Within r2SCAN+rVV10, KAgBr6 (P-1, triclinic) is found to have a formation energy from the elements of -0.55 eV/atom.

Within r2SCAN, SrMg4Zn (Pmma, orthorhombic) is found to have a formation energy from the elements of -0.11 eV/atom.

Within r2SCAN, HfTi2Fe4As4 (Pm, monoclinic) is found to have a formation energy from the elements of -0.57 eV/atom.

Within r2SCAN, La3Mg3Al8 (Immm) is found to have a formation energy from the elements of -0.38 eV/atom.

YScPdPt (Amm2, orthorhombic) was studied in r2SCAN, where its formation energy from the elements equals -1.09 eV/atom.

Within r2SCAN+rVV10, TlInZrSe3 (P2_1/m, monoclinic) is found to have a formation energy from the elements of -1.01 eV/atom.

RhCuAl2 (P4/mmm, tetragonal) was studied in r2SCAN, where its formation energy from the elements equals -0.69 eV/atom.

CaSn5Se6 (C2/m, monoclinic) was studied in r2SCAN+rVV10, where its formation energy from the elements equals -0.73 eV/atom.

Y3GeS6 (Cmc21) was studied in r2SCAN, where its formation energy from the elements equals -1.81 eV/atom.

Measurements on Cs2WCl6 (Fm-3m) find a formation enthalpy of -1446 kJ/mol (298 K, combustion calorimetry). Within r2SCAN+U+rVV10, vacancy-ordered double perovskite Cs2WCl6 (Fm-3m, cubic) is found to have a formation energy from the elements of -1.74 eV/atom.

Within r2SCAN, Ag3AlF6 (Fm-3m, cubic) is found to have a formation energy from the elements of -2.17 eV/atom.

Rb3P6N11 (P4_132, cubic) was studied in r2SCAN, where its formation energy from the elements equals -0.76 eV/atom.

SrCrOsO6 (P312, trigonal) was studied in r2SCAN, where its formation energy from the elements equals -2.01 eV/atom.

Within r2SCAN, Sr3Cu4Ga4 (Immm, orthorhombic) is found to have a formation energy from the elements of -0.31 eV/atom.

SrCaSe2 (P6_3/mmc, hexagonal) was studied in r2SCAN+rVV10, where its formation energy from the elements equals -2.30 eV/atom.

Within r2SCAN+rVV10, Rb3Tm3ThTe8 (R-3m, rhombohedral) is found to have a formation energy from the elements of -1.58 eV/atom.